Computed values

Within WC, L12 Pd3Pt is found to have an average volume per atom of 14.8 Å³/atom.